Calculated properties

Task: estimate the r2SCAN-D4/SMD//B3LYP-D4 with no outer waters result for the aqueous conversion of [VO2(C2H4NO2)(H2O)] (distorted trigonal bipyramidal, singlet, ligand bound by 1 amine N and 1 carboxyl O) to [VO2(C2H5NO2)(OH)] (tetrahedral, singlet, ligand bound by 1 carboxyl O, protonated at amine N) (balanced by liquid water; ligand, in any protonation state: glycinate) (remark: not checked against measurements).
Answer: standard Gibbs energy change at 25 °C -9.7 kJ/mol

Q: What does PBEsol ΔSCF on HSE06 geometries give for an O atom (bonded to 2 Zn at 1.90 to 2.15 Å, 1 Ga at 2.04 Å and 1 In at 2.07 Å; 6.4 Å into the amorphous In3GaZn2O8 from the interface) in a stack of a-HfO₂-coated a-In₃GaZn₂O₈ (remark: atoms' shifts narrowly missed their lab check; one small model of the interface)?
A: The core-level O 1s binding-energy shift (relative to the mean line inside the amorphous In3GaZn2O8) is -0.33 eV, the initial-state part of the O 1s shift (relative to the mean line inside the amorphous In3GaZn2O8) is -0.28 eV and the final-state (screening) part of the O 1s shift (relative to the mean line inside the amorphous In3GaZn2O8) is -0.05 eV.

Task: estimate the r2SCAN meta-GGA result for Mn at the (112̄1)[11̄00] symmetric tilt grain boundary of hcp Ru (Ru substitutional site, 0.7 Å off the boundary plane, 1 solute/0.84 nm²) (remark: this method missed its lab check).
Answer: segregation energy from a substitutional site in bulk Ru (negative if bound) -0.37 eV

Task: estimate the HSE06 on r2SCAN geometries result for an O vacancy (charge +1; the missing O was bonded to 1 Ga and 2 Zn; nearest metals Ga at 1.7 Å, Zn at 2.1 Å, Zn at 2.4 Å, Ga at 3.2 Å and Ga at 3.4 Å) in amorphous-phase InGaZnO₄ (remark: not checked against measurements; a learned potential made the glass; it may ionize in a larger cell; this form is never the stable one in HSE06).
Answer: standard deviation of the whole ESR pattern from In, Ga and H hyperfine splittings 89.8 mT, standard deviation of the whole ESR pattern from In, Ga and H hyperfine splittings (without the nucleus that adds most) 29.2 mT and participation ratio of the spin (as a share of a cell of about 170 atoms) 0.031

Q: What does PBE0-D3(BJ)/SMD//B3LYP-D4 with 12 explicit outer waters give for ligand exchange in water ([Cd(NO₃)(H₂O)₅]⁺ + NO₃⁻ ⇄ [Cd(NO₃)₂(H₂O)₄] + H₂O) (ligand, in any protonation state: nitrate) (remark: the same calculation in ωB97M-V/SMD missed its lab check; the method's mean absolute error on like measurements is 2.2 log units)?
A: The log10 of the binding constant at 25 °C is 1.7.

Q: What does RPBE on rescaled r2SCAN geometries give for a free-standing (111) nanofilm (thickness 1.07 nm) of NiAl (nickel monoaluminide) (space group Pm3̄m, no. 221) (13 atomic planes, Al termination on each side, ordered N adsorption on the top surface at 7.1 atoms nm⁻²)?
A: The density of states at the Fermi level (per atom of the conductor) is 0.456 states/(eV atom).

Q: What does ωB97X-D3(BJ) give for gaseous nPr (name: propyl radical)?
A: The zero-point energy is 2.415 eV.

Task: estimate the r2SCAN meta-GGA result for vacancy-mediated Ag diffusion in Zr (zirconium) (space group P6₃/mmc, no. 194) (substituting for Zr, as a complex with a vacant Zr site).
Answer: magnetic moment of Ag (at the transition state) 0.0 μB, relaxation volume (at the transition state) -13.8 Å³ and shortest Ag-Zr distance (at the transition state) 2.79 Å

Q: What does PBEsol at r2SCAN's lattice give for an O-site vacancy neighboring a F-for-O substitution in HfSiO₄ (hafnium(IV) silicate) (space group I4₁/amd, no. 141) (charge state -2, Cs symmetry)?
A: The bond length F-Hf (the shortest at the defect) is 2.082 Å.

Q: What does RPBE on r2SCAN+rVV10 geometries give for a shorted capacitor of wurtzite Al0.67Sc0.33N (0001) between Al(111) electrodes (8 cation planes thick, ordered alloy with zigzag chains of the rarer cation, fcc Al strained to fit the film, abrupt single-domain model, with 1 N added for each outermost cation at its top interface, polarized away from the top interface) (remark: not checked against measurements; an electrode reconstructed; an electrode reconstructed in the reference capacitor; includes any change in the interface's reconstruction)?
A: The energy change from the stoichiometric interface (relative to N2 at 0 K, uncorrected) is -2.18 eV per N added.

Task: estimate the r2SCAN meta-GGA result for an Ag interstitial defect in β-trisilicon tetranitride (overall spin moment 1 μB when the defect charge is -2, 0 μB when it is -3) (remark: one charge is never the lowest (negative U); such values missed their lab check).
Answer: emission width at 0 K (hole capture at charge -3) 0.57 eV

Q: What does r2SCAN ΔSCF give for an In-on-As antisite in CuAu-I ordered InGaAs₂ (space group P4̄m2, no. 115) (In and Ga in alternate (001) planes (the real alloy is mostly random), charge 0, atom: In with 2 Ga at 2.53 Å and 2 In at 2.86 Å, part of the defect) (remark: such values missed their lab check, which had only other elements; one k-point can split like atoms by about 0.3 eV; less sure, as charge may have moved towards the hole)?
A: The core-level In 3d binding-energy shift (relative to the perfect crystal) is -0.54 eV and the final-state (screening) part of the In 3d shift (relative to the perfect crystal) is -0.36 eV.